Calculated properties

Crystal	Case	Functional	Remark	Result
a-Si₃N₄ with an areal density of 4.3 per nm² for NH₂ and 4.3 per nm² for NH	bis(ethylcyclopentadienyl)ruthenium adsorbed on a full inhibitor layer of acetic acid (bound by AcOH + NH2* → C2H3O2* + NH3; 4.3 per nm²), less one molecule per cell,, in-plane cell area 1.16 nm²	transition-state theory on r2SCAN+rVV10	not checked against measurements; one patch of a glass that a learned potential made; the slab has a lower form; with estimated vibrations	Arrhenius activation energy of molecular desorption (250 °C) 0.87 eV; log10 of the prefactor of molecular desorption in s⁻¹ (250 °C) 18.2; log10 of the rate constant of molecular desorption in s⁻¹ (150 °C) 7.9; log10 of the rate constant of molecular desorption in s⁻¹ (250 °C) 9.9; log10 of the rate constant of molecular desorption in s⁻¹ (350 °C) 11.2
a-SiO₂ (4.1 OH/nm²)	bis(cyclopentadienyl)dihydridomolybdenum adsorbed, in-plane cell area 1.45 nm²	transition-state theory on optB88-vdW//r2SCAN+rVV10	not checked against measurements; one patch of a glass that a learned potential made; the slab has a lower form	Arrhenius activation energy of molecular desorption (250 °C) 1.29 eV; log10 of the rate constant of molecular desorption in s⁻¹ (150 °C) 1.9; log10 of the rate constant of molecular desorption in s⁻¹ (250 °C) 4.9; log10 of the rate constant of molecular desorption in s⁻¹ (350 °C) 6.9; log10 of the rate constant of molecular desorption in s⁻¹ (450 °C) 8.3
bare W(110) surface	HfCl4 adsorbed on a full inhibitor layer of benzotriazole (bound by benzotriazole → C6H5N3*; 2.0 per nm²), less one molecule per cell,, in-plane cell area 1.48 nm²	transition-state theory on optB88-vdW//r2SCAN+rVV10	not checked against measurements; with estimated vibrations	Arrhenius activation energy of molecular desorption (250 °C) 2.84 eV; log10 of the rate constant of molecular desorption in s⁻¹ (150 °C) -15.5; log10 of the rate constant of molecular desorption in s⁻¹ (250 °C) -9.1; log10 of the rate constant of molecular desorption in s⁻¹ (350 °C) -4.7
bare Ru(0001) surface	HfI4 adsorbed on a full inhibitor layer of butanethiol (bound by BuSH → C4H9S* + ½ H2; 5.7 per nm²), less one molecule per cell,, in-plane cell area 1.57 nm²	transition-state theory on rev-vdW-DF2//r2SCAN+rVV10	not checked against measurements; it binds more strongly between the inhibitors; rates may be too high at low temperature; with estimated vibrations	Arrhenius activation energy of molecular desorption (250 °C) 0.53 eV; log10 of the rate constant of molecular desorption in s⁻¹ (150 °C) 11.5; log10 of the rate constant of molecular desorption in s⁻¹ (250 °C) 12.7